[PBE] ordered Hg₀.₆Zn₀.₄Se₀.₂Te₀.₈(010) (Cm, #8), 9.0 Å thick film: EA = 4.25 eV
[PBEsol] Sr2TiSnO6 (I4/m), (100) surface, 5.6 Å film: EA = 2.44 eV
[PBEsol] Bi₃SbTe₃Se₃, atomically thin sheet: EA = 4.89 eV
[PBE] Cu2GaAlO4 (P-3m1), (11-20) surface, 5.8 Å film: EA = 3.77 eV
[r2SCAN] dicopper tin trisulfide (Cu₂SnS₃) (Cc, #9), (010) surface plane, 11.6 Å thick film: EA = 4.68 eV
[PBE] BaCd₂Sb₂(101̄1) (P3̄m1, #164), 3.7 Å thick film: EA = 3.25 eV
[PBEsol] Ag2O, (111) film, about 11 Å thick, with Se for the outermost O: EA = 4.45 eV
[HSE06@PBE] A-type lutetia(0001), 17.2 Å thick film: EA = 2.28 eV [experiment: Lu2O3 (Ia-3): electron affinity = 2 eV]
[PBE] Al2AsBi (P3m1), (11-20) surface, 6.4 Å film: EA = 4.38 eV
[r2SCAN+D3(BJ)] hexagonal diamond (carbon), (0001) surface plane, film thickness: 10.4 Å, termination: H: EA = 0.44 eV
[PBE] Sr₃AlN₃(0001) (P6₃/m, #176), 13.3 Å thick film: EA = 2.67 eV
[PBE0@PBE] Hf3ZrS8, sheet: EA = 4.43 eV